Relaxed structures from a DFT study of randomly placed Cl atoms on Si sites in RuSi (Pm-3m); 6.1 per 100 lattice sites, or 12% of the Si sites

They can include metastable forms, forms that only their symmetry keeps from distorting, and reference structures, such as a clean host or a free molecule. Many lattices were held, and may come from another functional. Learned potentials proposed many of the starting structures, and made any amorphous part.

A periodic cell (13 Cl, 106 Ru and 93 Si atoms), relaxed in PBEsol with the lattice free:
212
Lattice="0.0231 -11.7327 5.8984 2.931 -5.8418 -11.7364 14.6808 2.9042 2.9491" pbc="T T T"
Cl 4.483 -7.394 -10.259
Si 10.301 -4.421 -10.211
Ru 2.869 -8.787 -8.765
Ru 8.818 -5.855 -8.784
Ru 5.825 -8.734 -8.675
Ru 11.736 -5.861 -8.724
Ru 2.905 -5.791 -8.702
Ru 5.936 -5.827 -8.743
Si 4.357 -10.261 -7.28
Si 7.32 -10.177 -7.278
Si 4.389 -7.276 -7.307
Si 7.355 -7.311 -7.278
Si 10.267 -7.31 -7.301
Si 13.211 -7.317 -7.313
Si 4.421 -4.363 -7.314
Si 7.335 -4.434 -7.312
Si 10.285 -4.395 -7.319
Si 13.218 -4.401 -7.315
Si 16.108 -4.424 -7.309
Si 10.295 -10.225 -7.248
Ru 5.848 -11.61 -5.853
Ru 2.937 -8.759 -5.893
Ru 11.721 -8.748 -5.857
Ru 5.81 -5.88 -5.88
Ru 8.874 -5.892 -5.883
Ru 2.907 -5.843 -5.851
Ru 8.918 -2.956 -5.908
Ru 2.918 -2.931 -5.872
Ru 5.784 -2.942 -5.899
Ru 11.78 -2.948 -5.858
Ru 5.878 -14.759 -5.76
Ru 2.881 -14.678 -5.818
Ru 2.874 -11.669 -5.836
Ru 8.806 -11.613 -5.801
Ru 11.795 -11.642 -5.8
Ru 8.796 -8.758 -5.819
Ru 14.624 -8.785 -5.841
Ru 5.862 -8.741 -5.81
Ru 11.774 -5.852 -5.819
Ru 14.662 -5.864 -5.847
Ru 14.649 -2.963 -5.809
Si 4.411 -13.201 -4.446
Si 10.371 -13.222 -4.418
Si 13.228 -13.174 -4.366
Si 13.226 -10.266 -4.388
Si 4.382 -10.233 -4.392
Si 7.306 -10.198 -4.428
Si 10.317 -10.208 -4.385
Si 16.156 -10.237 -4.374
Si 4.383 -7.308 -4.398
Si 7.335 -7.266 -4.367
Si 10.281 -7.321 -4.38
Si 13.203 -7.335 -4.372
Si 16.132 -7.308 -4.388
Si 10.325 -4.454 -4.388
Si 1.465 -4.377 -4.418
Si 4.383 -4.429 -4.388
Si 13.231 -4.39 -4.385
Si 16.135 -4.404 -4.365
Si 10.376 -1.465 -4.43
Si 13.23 -1.456 -4.408
Si 16.125 -1.457 -4.38
Si 4.504 -16.13 -4.331
Si 7.359 -16.117 -4.339
Cl 7.39 -4.02 -4.313
Cl 7.448 -13.072 -4.246
Ru 14.652 -11.673 -2.956
Ru 2.911 -8.799 -3.01
Ru 8.746 -8.783 -2.953
Ru 11.787 -8.761 -2.965
Ru 2.914 -5.876 -2.964
Ru 2.91 -2.988 -2.964
Ru 11.808 -2.978 -2.965
Ru 8.875 -14.696 -2.855
Ru 11.781 -14.681 -2.853
Ru 14.659 -14.702 -2.928
Ru 2.993 -14.593 -2.869
Ru 11.781 -11.782 -2.931
Ru 2.946 -11.71 -2.937
Ru 5.848 -11.709 -2.895
Ru 8.824 -11.74 -2.89
Ru 5.835 -8.797 -2.933
Ru 14.672 -8.784 -2.925
Ru 5.817 -5.91 -2.869
Ru 8.875 -5.931 -2.858
Ru 11.779 -5.874 -2.902
Ru 14.687 -5.869 -2.934
Ru 14.688 -2.935 -2.919
Ru 5.869 -14.68 -2.84
Ru 5.778 -2.994 -2.827
Ru 8.895 -3.027 -2.835
Cl 16.389 -13.248 -1.471
Si 1.477 -10.255 -1.464
Si 4.411 -10.29 -1.476
Si 7.271 -10.216 -1.468
Si 13.221 -10.239 -1.456
Si 10.297 -7.355 -1.466
Si 1.43 -7.313 -1.531
Si 4.405 -7.296 -1.504
Si 7.326 -7.329 -1.457
Si 13.231 -7.335 -1.452
Si 16.161 -7.347 -1.47
Si 1.444 -4.389 -1.514
Si 13.223 -4.414 -1.451
Si 16.142 -4.402 -1.462
Cl 10.238 -1.697 -1.492
Si 1.46 -1.468 -1.48
Si 4.419 -1.512 -1.451
Si 13.242 -1.446 -1.464
Si 7.346 -13.263 -1.403
Si 10.355 -13.272 -1.429
Si 4.407 -13.192 -1.439
Si 13.28 -13.195 -1.432
Cl 10.147 -10.435 -1.441
Si 16.134 -10.251 -1.44
Si 7.33 -4.476 -1.402
Si 10.302 -4.5 -1.424
Si 4.378 -4.374 -1.424
Si 7.293 -1.521 -1.364
Ru 2.939 -8.731 -0.207
Ru 2.783 -5.83 -0.115
Ru 2.883 -2.909 -0.069
Ru 3.025 -11.774 -0.023
Ru 11.816 -11.772 0.019
Ru 5.895 -11.716 -0.002
Ru 8.838 -11.724 0.022
Ru 5.887 -8.848 -0.037
Ru 8.801 -8.777 0.002
Ru 11.821 -8.766 0.044
Ru 14.72 -8.768 -0.008
Ru 5.945 -5.868 -0.008
Ru 8.844 -5.902 0.039
Ru 11.757 -5.888 0.021
Ru 14.673 -5.868 -0.022
Ru 5.918 -2.94 0.029
Ru 14.675 -2.933 -0.018
Ru 3.005 -0.032 0.021
Ru 14.707 -0.019 -0.02
Ru 14.682 -11.664 0.071
Ru 8.806 -3.008 0.086
Ru 11.783 -2.997 0.052
Ru 5.875 -0.072 0.074
Ru 11.836 0.011 0.103
Ru 8.722 -0.033 0.15
Si 1.276 -7.161 1.318
Si 7.366 -7.379 1.407
Si 1.389 -4.374 1.426
Si 13.224 1.464 1.427
Si 1.504 -13.155 1.483
Si 4.41 -13.233 1.506
Cl 7.489 -12.926 1.522
Si 4.516 -10.416 1.547
Si 16.184 -10.26 1.505
Si 7.343 -10.167 1.479
Si 10.342 -10.187 1.491
Si 13.288 -10.244 1.488
Cl 4.16 -7.695 1.535
Si 13.216 -7.354 1.484
Si 10.306 -7.327 1.489
Si 7.374 -4.365 1.488
Si 10.284 -4.423 1.514
Si 13.193 -4.413 1.458
Si 4.457 -1.559 1.517
Si 7.353 -1.503 1.53
Si 10.281 -1.464 1.519
Si 13.184 -1.442 1.454
Si 10.295 1.486 1.481
Cl 1.641 -9.989 1.606
Cl 4.397 -4.846 1.614
Ru 11.898 -11.682 2.863
Ru 8.756 -11.638 2.918
Ru 14.698 -8.837 2.903
Ru 8.84 -8.746 2.877
Ru 11.825 -8.729 2.926
Ru 2.742 -5.774 2.936
Ru 8.858 -5.819 2.941
Ru 14.607 -5.793 2.863
Ru 14.586 -2.9 2.876
Ru 14.597 -0.039 2.879
Ru 3.032 -11.867 3.03
Ru 14.743 -11.745 2.978
Ru 5.988 -5.808 3.02
Ru 11.74 -5.849 2.954
Ru 5.935 -2.902 3.039
Ru 8.825 -2.927 2.982
Ru 11.718 -2.93 2.957
Ru 11.716 -0.017 2.98
Ru 5.911 -11.766 3.059
Ru 5.971 -8.927 3.06
Ru 3.187 -9.004 3.208
Cl 1.619 -7.507 4.112
Cl 7.306 -7.322 4.216
Cl 10.277 -10.583 4.362
Si 13.258 -10.235 4.44
Si 13.254 -7.346 4.417
Si 10.28 -4.403 4.423
Si 13.154 -4.396 4.397
Si 13.177 -1.461 4.41
Si 4.505 -10.419 4.549
Si 1.537 -10.346 4.515
Si 7.362 -10.264 4.546
Si 10.312 -7.385 4.467
Si 4.442 -7.343 4.551
Ru 14.553 -2.885 5.813
Ru 14.706 -8.861 5.921
Ru 11.83 -8.755 5.93
Ru 11.719 -5.867 5.868
Ru 14.534 -5.821 5.862
Ru 5.9 -8.923 5.971
Ru 8.869 -8.818 6.01
Si 13.19 -7.359 7.323
Ru 14.649 -8.807 8.761

A periodic cell (13 Cl, 106 Ru and 93 Si atoms), relaxed in PBEsol with the lattice free:
212
Lattice="-2.9031 5.9229 -11.767 2.9035 -11.7182 -5.8199 -14.6877 -2.9874 0.03" pbc="T T T"
Si -7.353 -7.316 -16.158
Si -13.201 -7.307 -16.101
Si -10.303 -7.297 -16.102
Si -4.39 -7.303 -16.098
Si -7.391 -4.355 -16.064
Si -4.42 -4.392 -16.07
Si -1.433 -4.343 -16.113
Ru -2.952 -5.886 -14.658
Ru -0.057 -5.867 -14.686
Ru -14.702 -5.828 -14.679
Ru -8.883 -5.811 -14.682
Ru -5.855 -5.838 -14.679
Ru -2.864 -3.02 -14.677
Ru -11.821 -2.942 -14.665
Ru -8.861 -2.946 -14.707
Ru -11.791 -8.853 -14.622
Ru -8.964 -8.79 -14.601
Ru -11.744 -5.831 -14.646
Ru -6.008 -3.003 -14.625
Ru -14.68 -2.946 -14.617
Cl -7.401 -7.503 -13.261
Si -10.301 -7.294 -13.232
Si -4.422 -7.286 -13.192
Si -1.49 -7.298 -13.19
Si -13.238 -4.394 -13.173
Si -7.379 -4.441 -13.176
Si -4.4 -4.357 -13.207
Si -1.484 -4.353 -13.219
Si -10.318 -4.303 -13.177
Si -7.495 -1.679 -13.176
Si -16.126 -1.451 -13.175
Si -1.503 -1.425 -13.226
Cl -4.554 -1.272 -13.203
Cl -7.158 1.143 -13.239
Si -4.315 1.647 -13.243
Si -13.252 -10.307 -13.149
Si -13.291 -1.553 -13.141
Cl -13.176 -7.382 -13.015
Cl -10.434 -1.053 -13.019
Cl -12.761 1.271 -12.983
Ru -11.772 3.141 -11.855
Ru -2.942 -5.822 -11.759
Ru -8.798 3.051 -11.765
Ru -11.81 -8.934 -11.696
Ru -8.872 -8.942 -11.7
Ru -5.86 -8.832 -11.68
Ru -2.955 -8.722 -11.74
Ru -0.023 -8.738 -11.729
Ru -11.809 -5.852 -11.732
Ru -8.879 -5.819 -11.702
Ru -5.834 -5.818 -11.692
Ru -0.051 -5.845 -11.687
Ru -14.725 -2.99 -11.688
Ru -5.93 -2.96 -11.682
Ru -2.929 -2.939 -11.691
Ru -8.623 -0.143 -11.672
Ru -2.895 0.113 -11.696
Ru -14.706 2.97 -11.679
Ru -5.773 3.005 -11.674
Ru -2.91 3.031 -11.743
Ru -14.739 -5.852 -11.649
Ru -11.845 -3.052 -11.609
Ru -8.817 -3.017 -11.64
Ru -14.763 -0.09 -11.631
Ru -5.818 0.055 -11.561
Ru -11.965 -0.247 -11.426
Cl -10.36 1.324 -10.495
Si -4.478 -10.206 -10.287
Cl -10.149 -7.412 -10.295
Si -4.416 -7.28 -10.277
Si -1.484 -7.265 -10.262
Si -7.347 -4.372 -10.265
Si -4.422 -4.383 -10.275
Si -1.5 -4.344 -10.271
Si -1.498 -1.448 -10.273
Si -16.134 1.442 -10.262
Si -7.347 1.513 -10.26
Si -1.488 1.493 -10.278
Si -4.374 4.433 -10.285
Si -13.246 -10.295 -10.192
Si -10.329 -10.321 -10.212
Si -7.422 -10.28 -10.24
Si -13.227 -7.348 -10.151
Si -7.29 -7.286 -10.249
Si -13.245 -4.437 -10.209
Si -10.337 -4.445 -10.232
Si -10.259 -1.556 -10.194
Si -7.301 -1.504 -10.203
Si -4.385 -1.455 -10.244
Si -13.283 1.455 -10.173
Si -4.368 1.502 -10.237
Si -13.329 -1.611 -10.139
Ru -3.001 -8.66 -8.875
Ru -8.897 -11.769 -8.754
Ru -5.981 -11.737 -8.836
Ru -8.881 -8.762 -8.81
Ru -5.945 -8.695 -8.824
Ru 0.005 -8.707 -8.833
Ru -8.791 -5.831 -8.775
Ru -5.88 -5.821 -8.803
Ru -2.948 -5.793 -8.846
Ru -0.03 -5.812 -8.797
Ru -8.827 -2.97 -8.769
Ru -5.865 -2.92 -8.795
Ru -2.952 -2.882 -8.796
Ru -0.029 -2.906 -8.767
Ru -5.826 -0.002 -8.763
Ru -2.919 0.023 -8.783
Ru -8.689 2.946 -8.768
Ru -5.821 2.92 -8.796
Ru -2.919 2.942 -8.816
Ru -11.776 -11.744 -8.737
Ru -11.805 -8.865 -8.689
Ru -11.808 -5.873 -8.706
Ru -14.71 -2.989 -8.735
Ru -11.763 -3.003 -8.723
Ru -14.723 -0.062 -8.735
Ru -11.829 -0.125 -8.662
Ru -8.746 -0.083 -8.732
Si -10.297 1.368 -7.355
Si -7.315 1.449 -7.357
Si -13.201 -10.274 -7.271
Si -10.21 -10.281 -7.256
Cl -6.819 -10.253 -7.293
Cl -1.143 -10.273 -7.331
Cl -3.921 -10.2 -7.274
Si 1.599 -10.225 -7.278
Si -13.234 -7.372 -7.273
Si -10.314 -7.35 -7.279
Si -7.426 -7.307 -7.3
Si -1.482 -7.257 -7.328
Si -4.44 -7.249 -7.328
Si -13.203 -4.45 -7.29
Si -10.287 -4.423 -7.286
Si -7.35 -4.398 -7.335
Si -4.406 -4.361 -7.338
Si -1.479 -4.355 -7.325
Si -13.222 -1.517 -7.274
Si -10.287 -1.489 -7.321
Si -7.347 -1.458 -7.345
Si -4.395 -1.431 -7.302
Si -1.465 -1.442 -7.317
Si -13.227 1.379 -7.336
Si -4.387 1.489 -7.343
Si -1.474 1.481 -7.318
Si -10.282 -13.222 -7.249
Ru -2.998 -5.767 -5.967
Ru 0.1 -8.816 -5.879
Ru -8.835 -5.847 -5.901
Ru -5.915 -5.829 -5.909
Ru 0.034 -5.777 -5.913
Ru -8.827 -2.928 -5.896
Ru -5.914 -2.934 -5.945
Ru -2.864 -2.902 -5.912
Ru -8.839 -0.013 -5.867
Ru -5.926 0.086 -5.915
Ru -2.874 0.095 -5.892
Ru -11.78 -14.691 -5.784
Ru -0.007 -11.76 -5.787
Ru -11.731 -11.743 -5.817
Ru -11.769 -8.839 -5.778
Ru -8.885 -8.745 -5.789
Ru -5.966 -8.695 -5.783
Ru -3.013 -8.708 -5.761
Ru -11.743 -5.909 -5.819
Ru -14.653 -2.969 -5.822
Ru -11.744 -2.988 -5.831
Ru 0.041 -2.881 -5.844
Ru -14.684 -0.067 -5.831
Ru -11.758 -0.074 -5.81
Ru -8.884 -11.782 -5.75
Ru -3.003 -11.772 -5.748
Ru -5.957 -11.731 -5.74
Si -7.35 -4.361 -4.467
Si -4.419 -4.287 -4.463
Si -7.345 -1.452 -4.47
Si -4.418 1.588 -4.503
Si -10.278 -7.366 -4.365
Si -4.493 -7.344 -4.371
Si 1.433 -7.341 -4.354
Si -13.177 -4.432 -4.352
Si -1.401 -4.32 -4.426
Si -10.295 -1.471 -4.404
Si -1.404 -1.452 -4.411
Si -1.389 1.51 -4.416
Si -10.313 -10.268 -4.333
Si -7.465 -10.306 -4.321
Si -13.185 -7.357 -4.334
Si -7.367 -7.328 -4.332
Cl -1.626 -7.295 -4.331
Si -10.301 -4.404 -4.349
Si -13.168 -1.514 -4.33
Cl -4.347 -1.216 -4.143
Ru -8.785 -5.781 -3.092
Ru -5.845 -5.764 -3.083
Ru -2.961 -5.718 -3.145
Ru -5.998 0.044 -3.051
Ru -8.747 -2.836 -3.043
Ru -5.863 -2.79 -3.041
Ru -11.753 -5.974 -2.925
Ru 0.077 -5.71 -2.926
Ru -14.588 -2.95 -2.894
Ru -11.729 -2.941 -2.938
Ru -2.8 -2.842 -2.949
Ru 0.066 -2.846 -2.91
Ru -2.711 0.062 -2.942
Si -7.178 -4.144 -1.677
Si -10.361 -1.506 -1.464
Si -7.362 -1.43 -1.478
Si -13.118 -4.449 -1.421
Si -1.399 -1.463 -1.431
Si -4.391 -1.614 -1.319

A periodic cell (13 Cl, 106 Ru and 93 Si atoms), relaxed in PBEsol with the lattice free:
212
Lattice="0.0129 -5.8252 11.7845 -8.7544 8.7755 5.9014 -11.7723 -8.8367 -3.0086" pbc="T T T"
Si -13.234 -7.462 -1.565
Si -10.253 -7.366 -1.481
Ru -11.667 -8.821 -0.123
Ru -14.771 -5.798 -0.094
Ru -11.696 -5.854 -0.046
Ru -8.862 -5.873 0.038
Ru -8.848 -3.007 0.056
Ru -5.923 -2.959 0.239
Cl -13.335 -7.806 1.449
Si -10.309 -7.338 1.442
Si -4.378 -1.502 1.374
Si -1.439 -1.477 1.4
Si -4.427 1.412 1.395
Si -4.418 -4.45 1.458
Si -13.2 -4.445 1.527
Si -10.263 -4.424 1.451
Si -7.349 -4.408 1.525
Si -16.135 -4.311 1.473
Si -13.189 -1.496 1.452
Si -10.286 -1.494 1.451
Si -7.381 -1.47 1.489
Ru -2.992 -0.076 2.657
Ru -8.791 -8.808 2.898
Ru -8.8 -5.896 2.924
Ru -5.874 -5.923 2.879
Ru -2.871 -3.053 2.852
Ru -17.585 -2.992 2.918
Ru -11.761 -2.954 2.942
Ru -20.489 -0.11 2.924
Ru -17.58 -0.145 2.91
Ru -14.591 -0.072 2.857
Ru -5.95 -0.053 2.881
Ru -11.704 -0.049 2.893
Ru -5.868 2.963 2.942
Ru -11.649 -8.781 2.997
Ru -11.698 -5.843 2.977
Ru -8.857 -2.967 2.958
Ru -5.944 -3.026 2.98
Ru -14.666 -2.941 2.953
Ru -8.815 -0.061 2.957
Ru -8.725 2.838 2.994
Ru -14.717 -5.814 3.051
Si -10.284 -10.245 4.347
Si -7.377 -7.346 4.34
Cl -15.965 1.496 4.321
Si -13.219 -7.335 4.448
Si -10.291 -7.34 4.39
Si -16.131 -4.424 4.411
Si -13.209 -4.422 4.404
Si -10.31 -4.422 4.384
Si -7.373 -4.411 4.396
Si -4.458 -4.359 4.386
Si -19.054 -1.548 4.407
Si -16.134 -1.503 4.383
Si -13.172 -1.49 4.377
Si -10.264 -1.489 4.393
Si -7.322 -1.537 4.437
Si -10.241 1.426 4.386
Si -7.335 1.413 4.407
Si -13.099 1.519 4.356
Cl -4.273 1.796 4.419
Si -10.226 4.283 4.406
Si -7.29 4.364 4.44
Si -13.177 -10.237 4.49
Cl -1.673 -1.779 4.49
Cl -4.326 -0.975 4.453
Ru -8.869 -8.788 5.818
Ru -5.985 -5.958 5.753
Ru -8.87 -5.868 5.83
Ru -17.576 -2.994 5.838
Ru -14.607 -0.067 5.821
Ru -11.713 -0.045 5.812
Ru -11.715 -11.626 5.863
Ru -11.754 -8.759 5.909
Ru -14.688 -5.854 5.916
Ru -11.768 -5.868 5.893
Ru -14.665 -2.957 5.853
Ru -11.752 -2.959 5.854
Ru -8.847 -2.959 5.874
Ru -5.959 -2.959 5.92
Ru -17.587 -0.095 5.903
Ru -8.805 -0.03 5.879
Ru -11.645 2.846 5.887
Ru -14.7 2.866 5.913
Ru -8.749 2.893 5.901
Ru -11.577 5.783 5.908
Ru -8.708 5.818 5.912
Ru -14.685 -8.74 6.017
Ru -2.841 -3.035 6.033
Ru -5.929 -0.029 6.015
Ru -5.861 2.964 5.963
Ru -2.964 -0.035 6.292
Si -4.616 -7.501 7.033
Si -7.479 -7.304 7.261
Si -16.132 -4.426 7.321
Si -13.202 -4.417 7.334
Si -10.279 -4.41 7.332
Si -7.292 -4.381 7.325
Si -19.042 -1.486 7.301
Si -16.111 -1.509 7.296
Si -13.192 -1.488 7.279
Si -10.261 -1.494 7.317
Si -16.123 1.425 7.313
Si -13.169 1.427 7.292
Si -10.254 1.434 7.313
Si -10.217 4.348 7.334
Si -13.209 -10.186 7.389
Si -10.255 -10.246 7.369
Si -16.136 -7.35 7.384
Si -13.219 -7.322 7.369
Si -10.31 -7.327 7.358
Cl -4.058 -4.586 7.363
Si -1.259 -4.249 7.425
Si -7.334 -1.484 7.368
Si -7.311 1.442 7.369
Si -7.285 4.368 7.383
Si -4.438 -1.551 7.46
Si -4.395 1.464 7.491
Ru -6.033 -8.832 8.437
Ru -8.873 -8.82 8.743
Ru -8.919 -5.808 8.742
Ru -17.57 -2.955 8.736
Ru -11.711 -0.052 8.718
Ru -14.646 -0.05 8.691
Ru -11.707 2.855 8.75
Ru -8.835 -11.662 8.814
Ru -11.719 -8.735 8.808
Ru -17.594 -5.882 8.793
Ru -14.685 -5.861 8.823
Ru -11.79 -5.86 8.821
Ru -6.104 -5.9 8.77
Ru -20.442 -2.978 8.818
Ru -14.656 -2.958 8.764
Ru -11.733 -2.956 8.76
Ru -8.809 -2.93 8.786
Ru -8.784 -0.027 8.795
Ru -8.76 2.863 8.808
Ru -8.697 5.756 8.812
Ru -11.753 -11.695 8.866
Ru -14.728 -8.749 8.86
Ru -5.906 -2.882 8.94
Ru -5.858 0.021 8.907
Ru -5.838 2.927 8.885
Ru -2.579 -5.557 8.986
Ru -2.834 -2.763 8.984
Cl -4.135 -6.991 9.788
Si -19.037 -4.4 10.208
Si -16.113 -4.428 10.244
Si -16.157 -1.535 10.194
Si -13.205 -1.523 10.193
Si -10.241 -1.527 10.246
Si -13.22 1.39 10.165
Si -10.231 1.409 10.248
Si -10.227 4.246 10.241
Si -7.446 -10.266 10.281
Si -10.257 -10.192 10.319
Cl -6.861 -7.491 10.26
Si -16.134 -7.334 10.288
Si -13.179 -7.346 10.291
Si -10.189 -7.317 10.294
Si -13.18 -4.422 10.268
Si -10.267 -4.414 10.279
Si -7.403 -4.404 10.286
Si -7.317 -1.467 10.302
Si -7.314 1.458 10.311
Si -7.299 4.376 10.317
Cl -13.229 -10.445 10.437
Si -4.374 -4.26 10.367
Si -4.388 -1.414 10.351
Si -1.355 -4.22 10.451
Ru -14.736 -0.113 11.539
Ru -17.545 -2.918 11.642
Ru -11.849 -0.096 11.565
Ru -11.804 2.814 11.551
Ru -17.509 -5.903 11.702
Ru -14.631 -5.867 11.734
Ru -11.73 -5.89 11.739
Ru -2.849 -5.769 11.732
Ru -14.663 -2.983 11.675
Ru -11.765 -3.009 11.655
Ru -8.725 -2.96 11.706
Ru -8.703 -0.028 11.679
Ru -8.711 2.972 11.726
Ru -11.703 -8.751 11.832
Ru -14.667 -8.746 11.818
Ru -8.857 -5.822 11.826
Ru -5.923 -5.751 11.802
Ru -5.825 -2.865 11.827
Ru -2.935 -2.869 11.834
Ru -5.849 0.048 11.83
Si -16.166 -1.522 13.114
Si -16.086 -7.339 13.217
Cl -18.972 -4.552 13.169
Si -16.076 -4.404 13.177
Si -13.161 -4.42 13.18
Si -7.319 -4.377 13.25
Si -10.235 -4.347 13.223
Si -13.218 -1.581 13.151
Si -7.287 -1.497 13.268
Si -4.409 -1.385 13.275
Cl -10.241 -1.12 13.254
Si -7.314 1.474 13.255
Cl -10.494 1.716 13.293
Ru -14.686 -2.981 14.575
Ru -11.8 -0.029 14.583
Ru -11.688 -3.015 14.657
Ru -8.649 -0.037 14.813
Ru -5.801 0.045 14.762
Ru -8.573 3.016 14.786
Cl -13.263 -1.004 16.153
Si -7.244 1.42 16.24
Si -10.108 1.463 16.255

A periodic cell (13 Cl, 106 Ru and 93 Si atoms), relaxed in PBEsol with the lattice free:
212
Lattice="0.0098 -5.8372 11.7859 -8.7513 8.7864 5.9008 -11.7611 -8.8454 -3.0011" pbc="T T T"
Si -13.228 -7.475 -1.561
Si -10.248 -7.375 -1.475
Ru -11.662 -8.833 -0.12
Ru -14.76 -5.802 -0.087
Ru -11.689 -5.861 -0.041
Ru -8.857 -5.876 0.048
Ru -8.85 -3.008 0.066
Ru -5.936 -2.962 0.252
Si -10.301 -7.35 1.446
Si -4.363 -1.507 1.354
Si -1.448 -1.486 1.389
Si -4.423 1.414 1.393
Cl -13.323 -7.809 1.454
Si -13.195 -4.451 1.532
Si -4.415 -4.457 1.453
Si -10.262 -4.434 1.462
Si -7.351 -4.421 1.534
Si -16.132 -4.315 1.478
Si -13.185 -1.503 1.459
Si -10.284 -1.501 1.458
Si -7.383 -1.468 1.497
Ru -2.995 -0.085 2.654
Ru -8.781 -8.823 2.899
Ru -8.796 -5.91 2.933
Ru -5.874 -5.935 2.883
Ru -2.871 -3.053 2.863
Ru -17.578 -2.991 2.921
Ru -11.758 -2.979 2.948
Ru -20.479 -0.109 2.925
Ru -17.571 -0.142 2.917
Ru -14.59 -0.073 2.86
Ru -11.701 -0.087 2.905
Ru -5.944 -0.055 2.878
Ru -5.865 2.968 2.939
Ru -11.637 -8.797 3.004
Ru -11.692 -5.861 2.985
Ru -8.853 -2.978 2.966
Ru -5.943 -3.035 2.984
Ru -14.662 -2.944 2.957
Ru -8.809 -0.072 2.964
Ru -8.717 2.822 2.985
Ru -14.712 -5.818 3.056
Si -7.364 -7.363 4.342
Cl -15.966 1.508 4.316
Si -10.269 -10.254 4.353
Si -10.279 -7.352 4.396
Si -16.124 -4.425 4.415
Si -13.202 -4.431 4.409
Si -10.304 -4.437 4.39
Si -7.37 -4.417 4.396
Si -4.452 -4.37 4.382
Si -19.048 -1.551 4.408
Si -16.126 -1.504 4.389
Si -13.165 -1.5 4.381
Si -10.262 -1.503 4.399
Si -7.318 -1.543 4.437
Si -10.24 1.402 4.391
Si -7.328 1.409 4.405
Si -13.099 1.505 4.367
Cl -4.272 1.798 4.418
Si -10.223 4.214 4.414
Si -7.298 4.371 4.425
Si -13.164 -10.231 4.499
Si -13.209 -7.339 4.456
Cl -1.675 -1.771 4.477
Cl -4.328 -0.973 4.45
Ru -5.981 -5.961 5.748
Ru -8.844 -8.802 5.818
Ru -8.861 -5.879 5.84
Ru -17.57 -2.994 5.842
Ru -14.6 -0.072 5.823
Ru -11.707 -0.058 5.828
Ru -11.695 -11.625 5.871
Ru -11.734 -8.765 5.919
Ru -14.682 -5.853 5.922
Ru -11.759 -5.879 5.901
Ru -14.66 -2.961 5.859
Ru -11.745 -2.973 5.86
Ru -8.84 -2.965 5.88
Ru -5.952 -2.961 5.921
Ru -17.58 -0.095 5.904
Ru -8.801 -0.033 5.884
Ru -11.647 2.826 5.899
Ru -14.696 2.858 5.927
Ru -8.749 2.895 5.899
Ru -11.577 5.772 5.93
Ru -8.707 5.824 5.895
Ru -14.674 -8.731 6.025
Ru -2.841 -3.014 6.019
Ru -5.927 -0.028 6.017
Ru -5.865 2.971 5.96
Ru -2.961 -0.022 6.29
Si -4.611 -7.506 7.003
Si -7.455 -7.317 7.272
Cl -4.089 -4.557 7.348
Si -16.125 -4.431 7.328
Si -13.196 -4.428 7.341
Si -10.268 -4.423 7.338
Si -7.288 -4.388 7.325
Si -19.03 -1.486 7.304
Si -16.103 -1.514 7.299
Si -13.187 -1.497 7.284
Si -10.257 -1.501 7.321
Si -16.115 1.419 7.315
Si -13.17 1.421 7.301
Si -10.251 1.428 7.317
Si -10.221 4.35 7.338
Si -10.239 -10.255 7.377
Si -13.199 -10.183 7.401
Si -16.131 -7.355 7.394
Si -13.209 -7.326 7.379
Si -10.297 -7.335 7.363
Si -1.273 -4.192 7.435
Si -7.33 -1.486 7.367
Si -7.309 1.442 7.369
Si -7.285 4.377 7.374
Si -4.432 -1.533 7.467
Si -4.397 1.472 7.489
Ru -5.996 -8.867 8.418
Ru -8.859 -8.831 8.745
Ru -17.559 -2.963 8.742
Ru -14.638 -0.058 8.691
Ru -11.71 -0.053 8.733
Ru -8.831 -11.673 8.828
Ru -11.707 -8.743 8.817
Ru -17.588 -5.894 8.802
Ru -14.677 -5.871 8.832
Ru -11.779 -5.869 8.828
Ru -6.088 -5.893 8.776
Ru -8.905 -5.819 8.752
Ru -20.427 -2.979 8.819
Ru -14.646 -2.967 8.771
Ru -11.723 -2.963 8.765
Ru -8.802 -2.939 8.79
Ru -8.779 -0.028 8.8
Ru -11.711 2.863 8.756
Ru -8.767 2.867 8.805
Ru -8.699 5.758 8.802
Ru -11.742 -11.701 8.878
Ru -14.727 -8.756 8.868
Ru -5.903 -2.876 8.939
Ru -5.857 0.028 8.908
Ru -5.845 2.935 8.884
Ru -2.587 -5.491 8.984
Ru -2.827 -2.732 8.986
Cl -4.09 -7.014 9.685
Si -19.027 -4.397 10.214
Si -10.231 -1.561 10.237
Si -16.14 -1.54 10.198
Si -13.187 -1.535 10.205
Si -13.212 1.389 10.164
Si -10.229 1.421 10.232
Si -10.227 4.261 10.246
Si -7.449 -10.276 10.298
Si -10.25 -10.2 10.329
Cl -6.837 -7.489 10.264
Si -13.174 -7.36 10.301
Si -16.128 -7.343 10.297
Si -10.179 -7.33 10.303
Si -16.098 -4.434 10.255
Si -13.173 -4.432 10.28
Si -10.261 -4.43 10.283
Si -7.394 -4.41 10.289
Si -7.314 -1.473 10.306
Si -7.312 1.475 10.313
Si -7.303 4.381 10.318
Cl -13.22 -10.469 10.443
Si -4.378 -4.276 10.361
Si -4.39 -1.409 10.354
Si -1.352 -4.21 10.465
Ru -14.702 -0.119 11.533
Ru -17.529 -2.923 11.646
Ru -11.79 -0.121 11.577
Ru -11.793 2.792 11.552
Ru -17.505 -5.91 11.71
Ru -14.627 -5.879 11.742
Ru -11.728 -5.905 11.748
Ru -2.851 -5.777 11.731
Ru -14.645 -2.988 11.689
Ru -11.748 -3.022 11.663
Ru -8.719 -2.97 11.71
Ru -8.723 -0.034 11.667
Ru -8.719 2.978 11.729
Ru -14.672 -8.757 11.825
Ru -11.705 -8.768 11.838
Ru -8.856 -5.832 11.835
Ru -5.924 -5.765 11.8
Ru -5.822 -2.876 11.826
Ru -2.939 -2.871 11.836
Ru -5.866 0.039 11.829
Si -16.15 -1.531 13.117
Si -16.086 -7.352 13.224
Cl -18.963 -4.565 13.176
Si -16.066 -4.412 13.18
Si -13.145 -4.433 13.2
Si -10.229 -4.355 13.227
Si -7.311 -4.394 13.249
Si -13.162 -1.605 13.189
Cl -10.245 -0.976 13.203
Si -7.296 -1.514 13.276
Si -4.413 -1.386 13.277
Si -7.319 1.467 13.265
Cl -10.502 1.843 13.307
Ru -14.686 -2.994 14.59
Ru -11.675 -3.069 14.675
Ru -11.61 -0.245 14.843
Ru -8.68 -0.05 14.793
Ru -5.821 0.041 14.76
Ru -8.581 3.024 14.78
Cl -13.337 -0.96 16.159
Si -7.254 1.421 16.235
Si -10.125 1.469 16.247
